When S_C–H complex near the SiO2/4H-SiC(11-20) interface (4H-SiC side, 2.2 Å from interface no. 1) is calculated with HISS (remark: one site in one model; not checked against measurements), the detachment energy of hydrogen as a free atom, with the charge state staying at +1 is 2.83 eV, the detachment energy of hydrogen as a free atom, with the charge state staying at 0 is 1.10 eV, the detachment energy of hydrogen as a free atom, with the charge state staying at -1 is 2.11 eV, the H binding energy relative to the gas-phase atom (positive when bound, EF midway between the VBM and CBM of 4H-SiC) is 2.83 eV and the H removal energy referenced to the free atom at EF = Ev + Eg of 4H-SiC (positive if bound) is 1.76 eV.

We ran HSE06 hybrid DFT on V_As+H near the interface of Al2O3 and As-terminated In0.5Ga0.5As(001) (1.1 Å inside the In0.5Ga0.5As from interface 1, where its top As-terminated (001) surface meets Al2O3) (remark: one site in one model; not checked against measurements) and found that its detachment energy of hydrogen as a free atom, with the charge state staying at +2 is 3.31 eV, its detachment energy of hydrogen as a free atom, with the charge state staying at +1 is 2.32 eV, its Eb vs. free H atom (EF = EV of In0.5Ga0.5As, positive when bound) is 2.77 eV, its BE w.r.t. free H atom (positive = bound, midgap EF in In0.5Ga0.5As) is 2.84 eV and its energy gain on capture of a neutral H atom from vacuum (Fermi level at the In0.5Ga0.5As conduction-band minimum, positive if exothermic) is 2.58 eV.

When Au_Si + H near the SiO2/Si(001) interface (in the silicon, 3.6 Å away from interface 1) is calculated with HSE06 hybrid DFT (remark: one site in one model; not checked against measurements), the detachment energy of hydrogen as a free atom, with the charge state staying at +1 is 2.32 eV, the detachment energy of hydrogen as a free atom, with the charge state staying at 0 is 2.49 eV, the detachment energy of hydrogen as a free atom, with the charge state staying at -1 is 2.12 eV, the detachment energy of hydrogen as a free atom, with the charge state staying at -2 is 2.21 eV, the H binding energy with respect to the isolated atom, Fermi energy at the valence-band edge of Si (positive if binding is favourable) is 2.43 eV and the binding energy relative to an isolated H atom with the Fermi level at Si midgap (positive = bound) is 2.40 eV.

We ran HSE06 hybrid DFT on an O vacancy with added H near the interface of amorphous Al2O3 on amorphous SiO2 (2.1 Å into the amorphous Al2O3 from interface 1) (remark: one site in one model; the defect moves or rebonds away from this site; includes a wider rearrangement of the stack; not checked against measurements) and found that its E_bind of H (isolated-atom reference, positive = stable against loss of the atom), EF at the amorphous Al2O3 CBM is 4.03 eV.

We ran HSE06 hybrid DFT on a near-interface V_O–H complex for HfO2/SiO2 on Si(001) in model 2 (a-SiO2 region, 0.8 Å from interface 1 (top face of Si(001) facing SiO2)) (remark: one site in one model; the passivant doesn't stay bonded at the defect; includes a wider rearrangement of the stack; not checked against measurements) and found that its detachment energy of hydrogen as a free atom, with the charge state staying at 0 is 0.86 eV.

When an O-vacancy center plus extra H in the near-interface region of the Si4O5N2/Si(001) structure (in the silicon, 0.6 Å away from interface 2) is calculated with HSE06 hybrid DFT (remark: one site in one model; a nearby site is lower; a lower state of another sort isn't counted; not checked against measurements), the detachment energy of hydrogen as a free atom, with the charge state staying at 0 is 1.74 eV, the H binding energy with respect to the isolated atom, Fermi energy at the valence-band edge of Si (positive if binding is favourable) is 2.35 eV, the binding energy relative to an isolated H atom with the Fermi level at Si midgap (positive = bound) is 1.79 eV and the Eb vs. free H atom (EF = EC of Si, positive if bound) is 1.84 eV.

When an O vacancy with added H near the interface of Al2O3 on GaN(0001) (1.1 Å into the amorphous Al2O3 from interface 1, the Ga face, (0001), of GaN against Al2O3) is calculated with HSE06 hybrid DFT (remark: one site in one model; not checked against measurements), the detachment energy of hydrogen as a free atom, with the charge state staying at 0 is 2.09 eV.